Computed values

OFR2 gives cubic barium lutetium bismuth oxide (Ba₂LuBiO₆) in Fm3̄m an energy of formation of -2.55 eV per atom.
GGA-PBEsol gives monoclinic lutetium indium tin oxide (Lu₂InSn₃O₆) in C2/m (remark: without LO-TO splitting) a top optical phonon of 549 cm⁻¹.
SevenNet-l3i5 (machine-learned potential) gives orthorhombic RuRh₃Al₄ intermetallic in Pmmm a lowest optical phonon at the zone centre (negative if imaginary) of 85.00 cm⁻¹.
SCAN+rVV10 predicts that tetragonal lithium mercury indium telluride (Li₃Hg₂In₃Te₈) in P4̄ has a calculated band gap of 0.98 eV.
GGA-PBEsol gives TlPF6 in R-3m (remark: without LO-TO splitting) a top optical phonon of 781 cm⁻¹.
rev-vdW-DF2 gives orthorhombic Ge1 Sc1 Se3 in Cmc2₁ ((010) in-plane biaxial strain of +0.5%) a calculated band gap of 0.00 eV.
HSE06 hybrid DFT gives TaGeP in P4/nmm a volume of 15.8 Å³ per atom.
MACE-MPA-0 (machine-learned potential) predicts that cubic ZnPd₂Cu intermetallic in Fm3̄m has a volume of 14.0 Å³ per atom.